Simulation summary

optB88-vdW//rev-vdW-DF2 run on *CH2C(C)C + *O → *CHC(C)C + *OH on Ru(10-15) (remark: not checked against measurements) finished: reaction energy relative to isolated adsorbed species, without coadsorbate interactions = 1.07 eV
DFT-r2SCAN run on asymmetric coincidence-site-lattice GB in bcc Mo, Σ = 75, 52.2°, (3 -4 0)/(2 -11 10), with O interstitial, MLIP stability rank 27/142 (rank 1 most stable), solute coverage 0.67 atoms/nm² (remark: the solute changed the boundary's structure) finished: shortest oxygen-molybdenum distance = 2.06 Å, net atomic charge of the O solute from Bader analysis = -1.24 e, V_Voronoi(O solute) = 12.1 Å3
ωB97M-V//r2SCAN+rVV10 run on methylated amorphous SiO2 with 2.8 Si-CH3/nm² and 1.4 OH/nm² (model of SiOCH), reaction O-H* + BuCN → O-(BuCN·H)* (BuCN = pentanenitrile), simulation cell cross-section 1.45 nm² (remark: not checked against measurements; one patch of a glass that a learned potential made; the slab may have a lower form) finished: reaction energy before product desorption, relative to the separated reactants, with the surface annealed = -0.66 eV
DD-r2SCAN run on InGaZnO4 [P2/m], complex formed by a nitrogen-on-oxygen substitution and a nitrogen-on-oxygen substitution, chemically ordered cations, lowest-energy relaxed structure in each charge state (remark: the spin is unsure; the supercell may bias an open shell's anisotropy; not checked against measurements) finished: dE_f/dε_∥ ((001) biaxial strain, tension positive, charge state +2, E_F = E_VBM) = 14 meV/%, slope of defect formation energy vs. tensile strain, uniaxial stress along [100], charge +2, Fermi level at the valence band edge = -18 meV/%
DFT-PBEsol run on bare Si(001)-2×1, band of the rock of SiH2 bonded to C and Ge (mixed with the rock of CH3 bonded to Si; one mode per cell) at the reacting site after the step SiH3CH3(g) → SiH2CH3* + H* (at the two atoms of one dimer (bare Si and bare Ge)), supercell cross-section 2.4 nm² (remark: not checked against measurements; the product may have lower forms) finished: surface-normal component of the infrared intensity per cell = 0.7 km/mol
rev-vdW-DF2 run on OH-terminated monoclinic ZrO2(-111) (4.5 bridging OH nm⁻²), band of the bend of OH bonded to two Zr (the higher in wavenumber of 2 such; 5 modes per cell) at the reacting site before the step O-H* + HfCl4 → O-HfCl3* + HCl, supercell cross-section 1.3 nm² (remark: such values missed their lab check in r2SCAN+rVV10) finished: harmonic vibrational frequency (intensity-weighted average) = 759 1/cm
PW6B95-D3(BJ)//ωB97X-D3(BJ) run on reactant complex (RC) for MoF6 + HN(CH3)2 → Mo(N(CH3)2)F5 + HF (protolysis, gas phase), singlet state (remark: not checked against measurements) finished: enthalpy change from the free reactants at 298 K = -78.4 kJ mol⁻¹
one-shot HSE06 on r2SCAN+rVV10 orbitals and geometries run on isolated slab with 8 metal-atom layers built from bulk P21/c HfO2 in the (110) orientation, HF coverage of 1 per 38 Å² on each side (remark: this method missed its lab check; sensitive to the arrangement of H; the k-mesh can miss a band edge) finished: E_vac − E_VBM(bulk) averaged over both surfaces = 8.49 eV
ωB97M-V/SMD//B3LYP-D4 run on first transition state (TS1) of Ge–Si bond cleavage by H2O, assisted by H3PO4, in the Ge(SiH3)(OH)2-SiH3 cluster model of SiGe in water, 3 further explicit waters, etchant at 1 mol/L, direct path with no adduct; at this point: Ge-O forms, Ge-Si breaks and H transfer finished: Ge–Si(leaving group) Wiberg bond index = 0.10, IAO charge on the central Ge atom = 1.28 e, IAO atomic charge on the departing Si atom = -0.27 e, Wiberg index for the partially formed Ge-O bond = 0.70
PBE0-D3(BJ) run on gaseous YCp2(OSiMe3) finished: dipole moment = 1.20 D, ε_HOMO = -6.44 eV, computed ε_LUMO − ε_HOMO = 5.11 eV, zero-point energy (ZPE) = 740.2 kJ mol⁻¹, molar entropy under standard conditions of pressure, 298 K = 613 J/(mol K), harmonic frequency of the mode with the highest IR intensity = 995 1/cm
rev-vdW-DF2 run on β-Si3N4(0001) surface terminated with 6.0 NH2 and 6.0 NH per nm², band of the N-H stretch of hydrogen-bonded NH2 bonded to Si (one mode per cell) at the reacting site after the step N-H* + Hf(NMe2)4 → N-Hf(NMe2)3* + HNMe2, supercell cross-section 1.5 nm² (remark: such values missed their lab check in r2SCAN+rVV10; the product may have lower forms) finished: wave number (harmonic) = 3267 1/cm
ωB97X-D3(BJ) run on gaseous GaMe2(NMe2), name: (dimethylamido)dimethylgallium finished: Hirshfeld charge on Ga = 0.51 e, Hirshfeld charge on each CH3 ligand = -0.16 e, sum of Hirshfeld atomic charges in the dimethylamido ligand = -0.19 e